DFT results

Task: estimate the HSE06-D3(BJ)//r²SCAN+rVV10 result for the reaction Zr* + F* + HI(g) → ZrI* + HF(g) at a top Zr atom (originally bonded to 6 F) on non-crystalline ZrF<sub>4</sub> (surface unit cell of 1.39 nm²) (remark: not checked against measurements; one site of one small amorphous model).
Answer: ΔE<sub>rxn</sub> for the ligand-uptake step 0.24 eV

Q: What does RPBE ΔSCF on r²SCAN+rVV10 geometries give for a C atom (bonded to H and 2 C, and to Ru of the surface; one of 3 alike) of intact adsorbed CoCp2 on clean RuAl(110) (surface coverage 1.00 nm⁻²) (remark: its lab check passed, but had no case like this; partly dissociated, with a bond stretched by over 18%; may be in another magnetic state; at best metastable, as a reacted form is lower)?
A: The BE(C 1s) relative to the Fermi edge with single-line experimental calibration is 283.96 eV.

Task: estimate the LAK on r²SCAN geometries result for a Ga atom (bonded to 4 O; to 5 O without the defect; 2.95 Å from the defect) at an O vacancy (charge 0; the missing O was bonded to 2 Ga; nearest metals Ga at 1.7 Å, Ga at 1.7 Å, Zn at 2.7 Å, Ga at 2.9 Å and Zn at 3.1 Å) in amorphous oxide with a metal composition of In:Ga:Zn = 1:4:1 (remark: such values missed their lab check; a learned potential made the glass).
Answer: ⁷¹Ga quadrupolar coupling constant C_Q -29.7 MHz

Q: What does PBEsol on r²SCAN+rVV10 geometries give for an unsupported (001) nanosheet of 6 cation layers taken from the θ polymorph of Al<sub>2</sub>O<sub>3</sub> (C2/m) (NH-substituted ending, 2 surface O exchanged for NH on each face per 34 Å² cell, 2×1, Miller indices referred to a 11.8 × 2.9 × 5.6 Å cell) (remark: not checked against measurements)?
A: The reaction energy relative to the bare film per O replaced by NH, with NH<sub>3</sub> consumed and H<sub>2</sub>O released (negative if favorable) is 0.554 eV.

Q: What does B3LYP-D4/C-PCM give for the Ge-H bond cleavage of cluster GeH<sub>2</sub>(SiH<sub>3</sub>)-H (SiGe model) by acid hydrolysis, H<sub>3</sub>O⁺(aq) (microsolvated by 3 additional H2O, c(etchant) = 1 mol/L, direct path without an adduct) (remark: this method missed its lab check; ωB97M-V's barriers for Ge and SiGe are far above those from measured etch rates)?
A: The free energy difference at 25 °C between the two points that fix the ωB97M-V barrier (upper minus lower) is 145.6 kJ/mol.

Q: What does r²SCAN+rVV10//rev-vdW-DF2 give for the reaction Ta(NH2)Cp2* + H* → Ta(NH2)(Cp)* + CpH* on N-terminated ε-TaN(10-11) (remark: the same calculation in rev-vdW-DF2 missed its lab check; only an estimate, as no saddle converged)?
A: The ΔE‡ from the separately adsorbed reactants is 1.87 eV.

Q: What does ωB97M-V without VV10//ωB97X-D3(BJ) give for gaseous Co(C2Me2)(CO)2(NO) (name: (2-butyne)dicarbonyl(nitrosyl)cobalt) (remark: spin-contaminated)?
A: The μ<sub>tot</sub> is 3.64 D.

Task: estimate the r2SCAN result for the As–Mg complex (As<sub>Si</sub>–Mg<sub>Si</sub>) in 4H-silicon carbide (4H, q = -1, Si site (4 × C at 1.88–1.89 Å)) (remark: such values missed their lab check).
Answer: ΔE<sub>B</sub>(Si 2p) w.r.t. perfect bulk (initial-state approx., 1 atom, 3.4 Å from defect center) -0.64 eV, ΔE<sub>B</sub>(C 1s) w.r.t. perfect bulk (initial-state approx., 1 atom, 3.5 Å from defect center) -1.69 eV, initial-state E<sub>B</sub>(defective) − E<sub>B</sub>(pristine) for Si 2p, averaged over 3 atoms 4.1 Å from the defect center -0.66 eV and ΔE<sub>B</sub>(Si 2p) w.r.t. perfect bulk (initial-state approx., 1 atom, 4.6 Å from defect center) -0.67 eV